S vacancy in Y2ScInS6 [R3] (site 9b at 0.04 0.68 0.27, in the growth that favours it most) was studied in r2SCAN with HSE06 band edges (remark: further charges may be stable), where its defect formation energy at mid-gap equals 1.24 eV.

Within DFT-r2SCAN, a defect pair of a Ti dopant on a Hf site and a missing Hf atom in baddeleyite-type hafnium(IV) oxide (remark: some electrons of Ti_Hf–v_Hf(-5) may be the host's own; Ti_Hf–v_Hf(-5) may not be converged; Ti_Hf–v_Hf can rearrange into a lower defect; v_Hf(-4) may not be converged) is found to have a complex binding energy (positive if bound) for (Ti_Hf–v_Hf) (q = -5) formed from Ti_Hf (q = -1) + v_Hf (q = -4) of -0.48 eV.

Si on Ga's site in alpha-Ga4GeO8 [C2/m] (site 4i at 0.46 0 0.28, in the growth that favours it most) was studied in r2SCAN with HSE06 band edges, where its ΔEf(q = +1) with the Fermi energy at the VBM equals -2.83 eV and its ΔEf(q = 0) with the Fermi energy at the VBM equals 1.38 eV.

Within DFT-r2SCAN, a Ta₂Ru(001) slab [No. 139] (terminated by a half-occupied layer of Ru over Ta) is found to have a specific surface energy of 2.63 J/m2.